Calculated properties

harmonic transition-state theory on rev-vdW-DF2 run on N2H4* → NH2NH* + H* on Cp-precovered Ir(111) (1.9 Cp/nm²), 1.61 nm² surface supercell (remark: this method missed its lab check on clean surfaces' barriers; the layer has a lower arrangement that the search missed) finished: log10 of the forward rate constant in s⁻¹ (200 °C) = 5.2, log10 of the forward rate constant in s⁻¹ (300 °C) = 6.3, log10 of the forward rate constant in s⁻¹ (400 °C) = 7.1, log10 of the backward rate constant in s⁻¹ (300 °C, per site at unit coverages) = 4.7
harmonic transition-state theory on rev-vdW-DF2 run on (CH3)3CNH2* → CH3C(CH2)(CH3)NH2* + H* on Ru(0001) precovered with 4.9 C2H5/nm², 1.02 nm² surface supercell (remark: this method missed its lab check on clean surfaces' barriers; the layer rearranges into a higher form than its reference, and a lower one may exist; the layer has a lower arrangement that the search missed; the search may have missed a lower arrangement of the layer; may be too fast, as any rise to the separated fragments isn't counted) finished: log10 of the forward rate constant in s⁻¹ (200 °C) = 6.4, log10 of the forward rate constant in s⁻¹ (300 °C) = 7.4, log10 of the forward rate constant in s⁻¹ (400 °C) = 8.2
harmonic transition-state theory on optB88-vdW//rev-vdW-DF2 run on surface reaction CF3C(O)O_ads → CF3CO_ads + O_ads on single-crystal Rh(100) (remark: the same calculation in rev-vdW-DF2 missed its lab check on barriers) finished: log10 of the forward rate constant in s⁻¹ (200 °C) = 4.9, log10 of the forward rate constant in s⁻¹ (300 °C) = 6.2, log10 of the forward rate constant in s⁻¹ (400 °C) = 7.1, log10 of the backward rate constant in s⁻¹ (300 °C, per site at unit coverages) = 4.1
harmonic transition-state theory on rev-vdW-DF2 run on bond-breaking step Mo(CH2CHCH2)4* → Mo(CH2CHCH2)3(CH2CHCH)* + H* on hydrogen-precovered molybdenum (110), 11.4 H nm⁻², 1.75 nm² surface supercell (remark: this method missed its lab check on clean surfaces' barriers; may be too fast, as any rise to the separated fragments isn't counted) finished: log10 of the forward rate constant in s⁻¹ (200 °C) = 8.6, log10 of the forward rate constant in s⁻¹ (300 °C) = 9.2, log10 of the forward rate constant in s⁻¹ (400 °C) = 9.7